formula & symmetry & method & total magnetic moment per atom [Bohr magnetons per atom] \\
\hline
Rb2ZnHfO4 & I-4, #82 & r²SCAN & 0.00 \\
Na2CaCl4 & Pbam, #55 & r2SCAN+rVV10 & 0.00 \\
Gd2C2I & C2/m, #12 & r²SCAN & 0.00 \\
AcRuSi & P4/nmm & r²SCAN & 0.00 \\
PdPtSb2 & P-3m1, #164 & r²SCAN & 0.00 \\
CsOs2P2 & I4/mmm, #139 & r2SCAN+rVV10 & 0.00 \\
ThMn2Si2 & I4/mmm, #139 & GGA-PBE & 0.00 \\
Be2Al3As3I4 & C2, #5 & HSE06+D3 & 0.00 \\
MgRhP & Pnma & r²SCAN & 0.00 \\
MgMo2S7 & P-421m, #113 & r2SCAN+rVV10 & 0.00 \\
Ti5Ga2C4 & R-3m & r²SCAN & 0.00 \\
MnIBr & P2/m, #10 & r2SCAN+rVV10 & 0.00 \\
NaGaIBr & Cmcm, #63 & r2SCAN+rVV10 & 0.00 \\
Ba2Bi2O5 & P21/c, #14 & r2SCAN+rVV10 & 0.00 \\
RbAcRh4As4 & P4/mmm & r2SCAN+rVV10 & 0.00 \\
bismuth chloride (BiCl3) & P-1, #2 & HSE06+D3 & 0.00 \\
Lu2Co & I4/mcm, #140 & r²SCAN & 0.00 \\
YCoSi & Pnma, #62 & r2SCAN+rVV10 & 0.00 \\
HfRh3B & Pm-3m, #221 & r2SCAN+rVV10 & 0.00 \\
Rh7Si6Te8 & P21/c, #14 & r²SCAN & 0.00 \\
ZnTaF7 & Imma & r²SCAN & 0.00 \\
Sc4O4SeS & P-6m2, #187 & r2SCAN+rVV10 & 0.00 \\
LaZr3N5 & Cm, #8 & r²SCAN & 0.00 \\
SrPdAs & P63/mmc, #194 & r2SCAN+rVV10 & 0.00 \\
half-Heusler LiInGe & F-43m & r2SCAN+rVV10 & 0.00 \\
TiP-type HfAs & P63/mmc & r²SCAN & 0.00 \\
tetragonal LaOF & P4/nmm & r2SCAN+rVV10 & 0.00 \\
ZnGa2Br4 & Fddd, #70 & r2SCAN+D4 & 0.00 \\
NiIn4 & Cmmm, #65 & r²SCAN & 0.00 \\
BaAuP & P63/mmc & r2SCAN+rVV10 & 0.00 \\
Rb2Pb(SeO3)2 & R-3m, #166 & r²SCAN & 0.00 \\
Ba2BiSb2 & Immm, #71 & GGA-PBE & 0.00 \\